In2SeS in P3m1, P3m1 ordering, 17% unlike pairs / PBE+D3 (remark: doubtful: it includes the strain energy of another functional's geometry) / formation energy: -0.6 eV per atom